r2SCAN+rVV10 predicts that a top Ti atom (originally bonded to 5 O) carrying 2 OiPr (the surface has 2 H on its O atoms) on adsorbate-free rutile-type TiO2(110) (periodic surface cell, 1.15 nm² in area) (remark: a state may be metastable; sensitive to the slab's thickness) has a Bader charge of the Ti atom of 2.29 e, a total Bader charge of the ligands of -1.16 e, an outward displacement of the Ti atom of 1.23 Å, a length of the Ti atom's shortest bond to the surface of 1.84 Å and a number of the Ti atom's remaining bonds to the surface of 3.